Formula, Symmetry, Theory, Result, measured
hexagonal SrLa2Al2TiO9, "P63/mmc, #194", r²SCAN, mass per unit volume 5.92 g/cm3; atomization energy per atom 6.65 eV atom⁻¹, -
TbCrSi, P4/nmm, r²SCAN, mass per unit volume 6.67 g/cm3; ΔE vs. competing phases 18 meV per atom; electronic density of states at the Fermi level N(EF) 0.28 per eV per atom, -
hexagonal potassium octafluorotantalate, "P63mc, #186", r²SCAN, mass per unit volume 4.09 g/cm3; ΔE vs. competing phases -10 meV per atom; atomization energy per atom 4.83 eV atom⁻¹, -
trigonal BiGeTe2, "P-3m1, #164", r²SCAN+rVV10, mass per unit volume 6.73 g/cm3; ΔE vs. competing phases 108 meV per atom; atomization energy per atom 2.99 eV atom⁻¹; electronic density of states at the Fermi level N(EF) 0.10 per eV per atom, -
orthorhombic Zr6CuAu2, "Fmmm, #69", PBEsol, mass per unit volume 9.28 g/cm3; ΔE vs. competing phases 46 meV per atom; electronic density of states at the Fermi level N(EF) 0.58 per eV per atom, -
tetragonal iron monoaluminide, "P4/mmm, #123", r²SCAN, mass per unit volume 5.45 g/cm3; ΔE vs. competing phases 45 meV per atom; atomization energy per atom 4.33 eV atom⁻¹; electronic density of states at the Fermi level N(EF) 0.50 per eV per atom, FeAl (Pm-3m): density = 5.585 g/cm³ (X-ray)
tetragonal Na4CaPd15, "P4/mmm, #123", BEEF-vdW, mass per unit volume 8.36 g/cm3; ΔE vs. competing phases 89 meV per atom; electronic density of states at the Fermi level N(EF) 1.30 per eV per atom, -
NaLi5Zn6V5SbO24, P1, PBEsol, mass per unit volume 3.56 g/cm3, -